First-principles data

Ir1 Rh5 S8 (space group F-43m, #216) by HSE06 hybrid DFT → calculated energy gap 0.0 eV
BaSrPuN3 (space group C2/c) by r2SCAN meta-GGA → calculated energy gap 0.4 eV
Au1 H1 I1 (space group Fmmm, #69) by HSE06 hybrid DFT → calculated energy gap 2.2 eV
Ca4 Cr1 Fe3 O10 (space group P2_1/c, #14) by HSE06 hybrid DFT → calculated energy gap 3.0 eV
Li1 Np1 S3 Tl1 (space group Cmcm, #63) by HSE06 hybrid DFT → calculated energy gap 2.0 eV
RbH2I3O9 (space group P1) by HSE06 hybrid DFT → calculated energy gap 4.8 eV
Li3 Mo1 O4 (space group Pmmn, #59) by HSE06 hybrid DFT → calculated energy gap 1.4 eV
ordered Cs1.5Na0.5US3 (space group C2/m, #12) by HSE06 hybrid DFT → calculated energy gap 2.4 eV
SiPN3 (space group P21) by HSE06 hybrid DFT → calculated energy gap 5.8 eV
InGaS2 (space group I4/mcm) by HSE06 hybrid DFT → calculated energy gap 0.0 eV
K2 Mg1 Se6 Zr2 (space group C2/m, #12) by HSE06 hybrid DFT → calculated energy gap 1.9 eV
B3 Na1 O7 Se1 (space group P2_1/c, #14) by HSE06 hybrid DFT → calculated energy gap 6.1 eV
Nd2 Rb3 Sm1 Te6 (space group C2/m, #12) by HSE06 hybrid DFT (remark: 4f levels left out) → calculated energy gap 1.9 eV
Sc3 Se1 (space group Pnma, #62) by r2SCAN meta-GGA → calculated energy gap 0.0 eV
Ce2 F4 Se1 (space group R-3m, #166) by HSE06 hybrid DFT → calculated energy gap 3.9 eV
Al4 V5 (space group I4/mmm, #139) by r2SCAN meta-GGA → calculated energy gap 0.0 eV